NiAl3 (nickel trialuminide) (space group Pnma, orthorhombic) (cementite-type structure, axes c < a < b, in tension along [100], other stresses relaxed) was studied in r2SCAN, where its lowest q = 0 optical-mode frequency at 10% tensile strain, with imaginary frequencies reported as negative equals 2.11 THz.
Within r2SCAN, CdSe (cadmium selenide) (space group F-43m, cubic) (stretched along [111], otherwise unconstrained) is found to have a lowest normal-mode frequency of a small supercell at tensile strain ε = 15% (centre-of-mass translations omitted, negative for an unstable mode) of 0.97 THz.
Pt2Si (diplatinum silicide) (space group I4/mmm, tetragonal) (shear plane (010), shear direction [100], remaining stresses zero) was studied in r2SCAN, where its frequency of the softest non-translational phonon mode in a small supercell under 3.9% shear strain (negative values denote imaginary modes) equals 2.23 THz.
LiTaO3 (lithium tantalate) (space group R3c, rhombohedral) (LiNbO3-type phase, biaxial tension in (0001), ε_xx = ε_yy, σ_zz = 0, z normal to the plane) was studied in r2SCAN (remark: past the first instability in r2SCAN), where its lowest vibrational frequency of a small supercell biaxially strained by 8% (rigid translations removed, imaginary shown as negative) equals -1.81 THz.
NbSi2 (niobium disilicide) (space group P6222, hexagonal) (C40 structure, uniaxial tension along [0001], all other stress components relaxed) was studied in r2SCAN, where its lowest normal-mode frequency of a small supercell at tensile strain ε = 10% (centre-of-mass translations omitted, negative for an unstable mode) equals 3.65 THz and its lowest normal-mode frequency of a small supercell at tensile strain ε = 15% (centre-of-mass translations omitted, negative for an unstable mode) equals 0.50 THz.
Within r2SCAN, InAs (indium arsenide) (space group F-43m, cubic) (shear plane (111), shear direction [11-2], remaining stresses zero) is found to have a frequency of the softest non-translational phonon mode in a small supercell under 31.5% shear strain (negative values denote imaginary modes) of 0.84 THz.
Within r2SCAN, CoAl (cobalt aluminide) (space group Pm-3m, cubic) (shear plane (110), shear direction [001], constant isotropic confining pressure 8 GPa, all other stresses relaxed, stress and strain zeroed after pressurization) (remark: run without spin, though a magnetic state lies lower at the highest stress) is found to have a frequency of the softest non-translational phonon mode in a small supercell under 24.5% shear strain (negative values denote imaginary modes) of 1.93 THz.
Within r2SCAN, ZrN (zirconium nitride) (space group Fm-3m, cubic) (under negative hydrostatic pressure) is found to have a lowest phonon frequency on a small supercell's q-grid at mean linear strain ε = 4% (zone-centre acoustic modes omitted, negative for an unstable mode) of 2.43 THz and a lowest phonon frequency on a small supercell's q-grid at mean linear strain ε = 6% (zone-centre acoustic modes omitted, negative for an unstable mode) of 1.09 THz.
GaP (gallium phosphide) (space group F-43m, cubic) (shear plane (111), shear direction [1-10], remaining stresses zero) was studied in r2SCAN, where its frequency of the softest non-translational phonon mode in a small supercell under 28% shear strain (negative values denote imaginary modes) equals 2.26 THz.
Within r2SCAN, RhAl (space group Pm-3m) (in shear on (110) along [001], other stresses relaxed) (remark: past the first instability in r2SCAN) is found to have a frequency of the softest non-translational phonon mode in a small supercell under 21% shear strain (negative values denote imaginary modes) of -0.45 THz and a frequency of the softest non-translational phonon mode in a small supercell under 24.5% shear strain (negative values denote imaginary modes) of -2.25 THz.